- Al4Sb3P in P-43m, +3% uniaxial strain along [111], other dimensions held: DFT-PBEsol direction-averaged hole mass mh (harmonic mean) 0.182 mₑ, strain energy 8.237 meV atom⁻¹, σ (uniaxial, tension positive) 3.267 GPa
- W₂CoGa in Fm3̄m, #225: DFT-PBE ρ 14.40 g cm⁻³, nearest-neighbor distance averaged over all atoms 2.649 Å, lattice parameter a 6.117 Å, mean bond length between the W site and its 8 nearest neighbours 2.649 Å
- Zr₂HfSnTe₈, 2D slab, +1.6% in-plane biaxial strain: DFT-r2SCAN work function Φ 5.48 eV
- Be₃Cu in C2/m, #12: DFT (LDA) volume 8.4 A^3/atom